Within DFT-r2SCAN, trigonal Hf2WMo3N6 (space group P3m1, no. 156) (-1.5% biaxial strain in the (0001) plane) is found to have a DOS within ~0.4 eV of E_F of 0.329 states/eV per atom, an energy difference ΔE with respect to the unstrained lattice of 9.196 meV per atom and a mean in-plane stress (negative in compression) of -9.562 GPa.